Calculated properties

Boltzmann equation in r²SCAN predicts that CaGaP (Cmcm, No. 63) (temperature: 300) (remark: without scattering by electrons; metallic, and in good metals electrons carry most of the heat; the lattice part leaves out scattering by electrons, so may be too high) has a mean phonon thermal conductivity at 300 K calculated with the r2SCAN functional of 7.42 W/m-K, a lattice thermal conductivity along the least conductive direction at 300 K (BTE, r2SCAN) of 5.28 W/m-K and a ratio of largest to smallest principal lattice thermal conductivity at 300 K from the phonon Boltzmann equation at the r²SCAN level of 1.63. r²SCAN gives the (100) surface of Zr5N2 (C2/c, No. 15) an electron work function of 3.0 eV. r²SCAN+rVV10 gives InSbSe (P21/m) a modulus of rigidity of 19 GPa and a Young's modulus of 46 GPa. r²SCAN predicts that Cr2TiS4 (C2/m, No. 12) (remark: the magnetic order is undecided) has a largest local moment of 2.97 Bohr magnetons, a saturation magnetization of 0.75 T, an absolute spin polarisation at the Fermi level of 16 % and an energy of the lowest non-ferromagnetic order relative to the ferromagnetic state of 1 meV per magnetic atom.